First-principles data

1. a Si dangling bond (backed by one Ge, one O and one Si) near the interface of SiO2 on Si0.5Ge0.5(001) strained to Si, 0.7 Å into the Si0.5Ge0.5 from interface 2, total charge 0, reaction: Si-H + H′2 → Si-H′ + HH′: HISS + transition-state theory with a kT/h prefactor (remark: one path at one site in one model; the products have a lower arrangement; the same calculation in HSE06 missed its lab check) base-10 logarithm of the reverse rate constant (s⁻¹) including zero-point energy at 125 °C -6.7, base-10 logarithm of the reverse rate constant (s⁻¹) including zero-point energy at 400 °C 1.6
2. an As dangling bond (backed by one As, one Ga and one In) near the interface of Al2O3 on As-terminated In0.5Ga0.5As(001), 1.4 Å into the In0.5Ga0.5As from interface 2, the lower As-terminated (001) face of In0.5Ga0.5As against Al2O3, total charge 0, reaction: As-H → H in one of that atom's back bonds: RPBE + transition-state theory with a kT/h prefactor (remark: one path at one site in one model; the bonds that change differ from those named; not checked against measurements) base-10 logarithm of the reverse rate constant (s⁻¹) including zero-point energy at 125 °C -1.6, base-10 logarithm of the reverse rate constant (s⁻¹) including zero-point energy at 400 °C 4.6
3. an N vacancy near the interface of Al2SiO5 on GaN(0001), 6.2 Å into the GaN from interface 2, the N face, (000-1), of GaN against Al2SiO5, total charge +1, reaction: the N vacancy + H2 → 2 H on its cations: HSE06 + transition-state theory with a kT/h prefactor (remark: one path at one site in one model; the H2 is bound to the site; not checked against measurements) base-10 logarithm of the reverse rate constant (s⁻¹) including zero-point energy at 125 °C -12.0, base-10 logarithm of the reverse rate constant (s⁻¹) including zero-point energy at 400 °C -1.6
4. N vacancy near the interface of Si$_{3}$N$_{4}$ on polar Al$_{0.25}$Ga$_{0.75}$N surfaces, 5.3 Å into the amorphous Si3N4 from interface 2, the N face, (000-1), of Al0.25Ga0.75N against Si3N4, total charge +2, reaction: H in the N vacancy → the vacancy + H on a nearby anion: HSE06 + transition-state theory with a kT/h prefactor (remark: one path at one site in one model; a route with other bond changes is lower; the products have a lower arrangement; not checked against measurements) base-10 logarithm of the reverse rate constant (s⁻¹) including zero-point energy at 125 °C -2.4, base-10 logarithm of the reverse rate constant (s⁻¹) including zero-point energy at 400 °C 4.1
5. dangling bond on Si bonded to two O and one Ge, near the interface between SiO$_{2}$ and the underlying Ge(001), 1.1 Å into the amorphous SiO2 from interface 2, total charge 0, reaction: Si• + HCl → Si-Cl + H: RPBE + transition-state theory with a kT/h prefactor (remark: one path at one site in one model; the products have a lower arrangement; not checked against measurements) base-10 logarithm of the reverse rate constant (s⁻¹) including zero-point energy at 125 °C 10.9, base-10 logarithm of the reverse rate constant (s⁻¹) including zero-point energy at 400 °C 11.9